Simulation summary

## InBiS (space group C2/m), sheet, 2 layers
r2SCAN+D3(BJ) results
effective mass of electrons: 0.19 m₀

## Sr2CaPd4In3 (space group C222, No. 21)
AM05 results
electronic density of states near the Fermi level (within about 0.4 eV): 0.542 states/eV per atom

## Ti2V2Mn (space group Fmmm, No. 69)
r2SCAN results
average volume per atom: 14 Å³ per atom

## W2B(101) surface (space group I4/mcm, No. 140), d_slab = 5.4 Å
r2SCAN results
nearest-neighbor distance averaged over all atoms: 2.295 angstrom
film thickness measured between the outermost atomic centers: 3.815 angstrom
minimum atomic pair distance r_min: 2.277 angstrom

## Rh2AgZn3 (space group Cmmm, No. 65), neutral Ag vacancy defect, 24-atom supercell
vdW-DF3-opt1 results
electronic density of states near the Fermi level (within about 0.4 eV): 0.281 states/eV per atom

## tetragonal CePdAl3
PBEsol results
remark: doubtful: the average over energy may be far from the value at the Fermi level itself, and can even change the other way
electronic density of states near the Fermi level (within about 0.4 eV): 2.548 states/eV per atom

## InBN2(110) surface (space group I-42d, No. 122), d_slab = 4.8 Å
r2SCAN results
electron affinity χ: 4.1 eV

## Cd3Zn2S5 (space group R3m, No. 160), P substitutional on S (site 5 of 5), P doping level: 5%
mBEEF results
M_tot per cell: 1 μ_B
largest atomic spin magnetic moment: 0.199 μ_B